DFT results

Calculations on the initial uptake of tetrakis(tert-butoxo)hafnium after the inhibitor (dimethylamino)trimethylsilane (100 Pa; a full layer wherever it stays) on pristine Cu(111) compared to a-HfO₂ with a surface OH density of 6.7 per nm² (precursor at 10 Pa) with transition-state theory on r²SCAN+rVV10 (no better than guessing on published processes) (remark: this method missed its lab check on sticking probabilities; first steps on ideal surfaces, not a film's selectivity; one patch of a glass that a learned potential made; this approach missed its lab check on selectivity; uptake on HfO2 is rough) yield a log10 of the ratio of the uptake rate on Cu(111) to that on HfO₂ at 150 °C of 17.8 and a log10 of the ratio of the uptake rate on Cu(111) to that on HfO₂ at 250 °C of 15.8.